Q: What does r²SCAN+rVV10 give for a free-standing (101) slab of tetragonal (P42/nmc) ZrO2 with 6 cation layers (Miller indices for a 3.6 × 3.6 × 5.2 Å cell, 1×2 supercell, unpassivated, 2 Al_Zr + 1 V_O per 91 Å² cell, dopants in the surface cation layer) (remark: not checked against measurements)?
A: The reaction energy for Al doping from corundum with monoclinic ZrO2 as the by-product is 0.629 eV per Al and the change in vacuum-level discontinuity on dopant incorporation (surface near the dopants minus remote surface) is 0.07 eV.